1. H2 on fluorinated r-SnO2(110) with terminal and bridging F densities of 4.7 and 4.7 nm⁻², coverage 0.78 per nm², intact: ωB97M-V//r²SCAN+rVV10 (remark: not checked against measurements; depends on the slab's thickness) adsorption energy (negative if bound) -0.09 eV
2. WOF4 adsorbed on Si-terminated tetragonal WSi2(112) precovered with 14.5 F per nm², 1.24 nm² cell: optB88-vdW//rev-vdW-DF2 (remark: the same calculation in rev-vdW-DF2 missed its lab check on clean surfaces; the surface itself rearranges; the layer has a lower arrangement that the search missed; may include a further rebuilding of the surface) adsorption energy E_ads (negative = bound) -0.66 eV